We ran DFT-PBEsol on the band of the O-C stretch of CH3 bonded to O (the 3rd highest in wavenumber of 3 such; one mode per cell) at the reacting site before the step O-Hf(OMe)3* + H2O → O-Hf(OH)(OMe)2* + MeOH (earlier: Hf(OMe)4 monomer binds at O-H and loses OMe as MeOH) on α-cristobalite SiO2(101) with 4.9 single silanols per nm² (1.6 nm² cell) (remark: not checked against measurements) and found that its infrared intensity (per cell, field normal to the surface) is 3.3 km/mol.